DFT results

[PET-MAD-S 1.6 (machine-learned potential)] rhombohedral ordered Sn0.3Si0.2Ge0.5 [R3m]: incompressibility = 57 GPa
[DFT-PBEsol] Al3Co [Pm-3m]: mean atomic volume = 13 Å³ per atom